First-principles data

- (001)-oriented monoclinic HfO₂ after surface hydroxylation (7.6 × 10¹⁴ OH/cm² in bridging sites), surface Hf atom (bonded to 6 O, and to Cl of the adsorbate; 1.1 Å below the adsorbate-free surface's top heavy atom) beside intact adsorbed AlCl3, coverage 0.95 × 10¹⁴ cm⁻²: HSE06 ΔSCF on r2SCAN+rVV10 geometries (remark: its lab check passed, but had no case like this; its calibration, in a metal, may not carry over; at best metastable, as a reacted form is lower; less sure for a transition metal in a compound) BE(Hf 4f7/2) relative to E_vac of the surface prior to adsorption (single-line experimental calibration) 21.84 eV